Computed values

formula & system & theory & Wiberg bond order between gallium and the coordinated carboxyl oxygen & smallest Ga–O(water) Wiberg bond index (WBI) & max Wiberg BO for Ga–aqua bonds \\
\hline
[Ga(C$_{2}$HO$_{4}$)(H$_{2}$O)$_{5}$]2+ (solvent: water) & octahedral, singlet, ligand bound by 1 carboxyl O, protonated at carboxyl O; ligand, in any protonation state: oxalate & ωB97M-V/SMD//B3LYP-D4 with no outer waters & 0.46 & 0.39 & 0.42 \\
aqueous [Ga(C2H3O2)2(H2O)4]⁺ & octahedral, singlet, ligand bound by 2 carboxyl O; ligand, in any protonation state: acetate & ωB97M-V/SMD//B3LYP-D4 with no outer waters & 0.48 & 0.36 & 0.39 \\